formula; space group; system; functional; remark; result
gallium(III) arsenide (GaAs); P4₂/mnm, tetragonal; +3.6% (001) biaxial strain, out-of-plane dimension fixed; PET-OMat-S (machine-learned potential); -; "strain-induced change in total energy 23.03 meV atom⁻¹; mean in-plane stress (negative in compression) 3.754 GPa"
Sc2ZrN3; Immm; -1.5% uniaxial strain along [010]; r²SCAN; without LO-TO splitting; ω_max(Γ) 550 cm⁻¹
Mo₆B₃C; Amm2, orthorhombic; -0.5% equibiaxial strain in (001); r²SCAN; -; N(E) within ~0.2 eV of EF 0.473 states/eV per atom
La₄Sc; R3̄m, rhombohedral; 2 GPa; HSE; -; calculated band gap 0.00 eV
Rb4Al3GaSi2Ge2; Imm2; -; r²SCAN; -; "directional harmonic mean hole mass ⟨1/mh*⟩⁻¹ 0.126 m_0; maximum phonon frequency at Γ (simulation cell) 435.9 cm⁻¹; ΔE_mix vs. P6̄m2 Rb₂Ga₂SiGe and P6̄m2 Rb₂Al₂SiGe 3.500 meV atom⁻¹"
Na₂InLaIBr₅; P1, triclinic; -; HSE; -; calculated smallest direct gap 4.077 eV
Au2InAl3; P-4m2; -; SOGGA; -; average volume per atom 19.1 Å^3/atom
TaIrPtNi; Pmmm, orthorhombic; -; HSE; -; "N(E) within ~0.2 eV of EF 0.174 states/eV per atom; mean Fermi speed 5.104 10⁵ m/s; isotropic shear modulus μ (Hill approximation) 147.1 GPa; E_VRH 378.5 GPa; ν (Hill average) 0.286; longitudinal wave velocity of the polycrystalline aggregate 5.166 km s⁻¹"